DFT results

At the HSE12 level, YScN2 (R-3m) shows a calculated E_g of 1.27 eV.